DFT results

When the reaction O-H* + Hf(OtBu)4 → O-Hf(OtBu)3* + tBuOH (Hf(OtBu)4 = tetrakis(tert-butoxo)hafnium) at a full inhibitor layer of (dimethylamino)trimethylsilane (bound by SiMe3(NMe2) + H* → SiC3H9* + C2H7N; 2.5 per nm²) on amorphous HfO2 with 6.7 OH per nm² (1.19 nm² cell, gas at 10 Pa) is calculated with transition-state theory on HSE06-D3(BJ)//r2SCAN+rVV10 (remark: not checked against measurements; a surface atom is drawn up, over an unknown barrier; an unconfirmed saddle; crowded by its periodic images; one patch of a glass that a learned potential made; the top may be a constrained point on the way into the layer; with estimated vibrations), the decadic logarithm of the rate coefficient in s⁻¹ for reaction out of the adsorbed state at 250 °C is -4.3.